Calculated properties

| Crystal | Space group | Method | Result |
|---|---|---|---|
| Hf2AlGe3 | Amm2 | derived from Eliashberg theory (on r²SCAN's linear response, with PBEsol's spin-orbit correction) | J$_d$ (clean limit) 0.00 MA/cm² |
| HgTeO4 | P2/c | HSE06 | computed bandgap energy 2.9 eV |
| (111)-oriented infinite-layer BaCuO$_2$ surface | - | r²SCAN | specific surface energy 0.8 J/m2 |
| (10-1)-oriented Ti$_{11}$O$_{14}$ surface | C2/m | r²SCAN | E$_{vac}$ − E$_F$ 2.4 eV |
| AgCd$_2$InS$_4$ | Cm | DD-r²SCANH with spin-orbit coupling | computed bandgap energy 1.6 eV |
| RbBa$_2$Bi$_2$O$_7$ | I4/mmm | r²SCAN | shear modulus 54 GPa; elastic modulus 137 GPa |
| CuGaTeS | Cc | r²SCAN | bulk modulus 67 GPa |
| Ba$_3$(AsO$_4$)$_2$ | R-3m | r²SCAN | lattice thermal conductivity along the a axis at 300 K from the Boltzmann transport equation with r2SCAN 1.37 W/mK; κ$_{lat}$,b (300 K, BTE, r2SCAN) 1.37 W/mK; κ$_L$,c(300 K) from DFT (r2SCAN) + phonon BTE 1.71 W/mK; phonon MFP at 50% of cumulative κ$_L$ at 300 K from the Boltzmann transport equation with r2SCAN 10.3 nm; average lattice thermal conductivity κ$_L$ at 300 K without isotope scattering (Boltzmann transport equation, r2SCAN) 1.48 W/mK; 4-phonon to total scattering rate ratio for heat-carrying modes (phonon BTE, r2SCAN, 300 K) 21.7 % |